DFT results

Q: What does HSE06 give for UGdLi4O6 [C2]?
A: The largest sphere-integrated Gd moment magnitude is 6.86 Bohr magnetons and the largest sphere-integrated U moment magnitude is 0.87 Bohr magnetons.